HSE06 (relaxed in HSE06) predicts that H_i in low-density a-InGaZnO4 (ρ = 4.75 g/cm³) (168-atom model no. 8) (remark: a learned potential made the glass; not checked against measurements; the RPA puts such levels lower in energy) has a (+1/-1) CTL below the CBM (minimum-energy site for each charge, hydridic H only at -1) of -0.77 eV and a CTL (+1/-1) depth from the CBM, most stable site at each charge of -0.40 eV.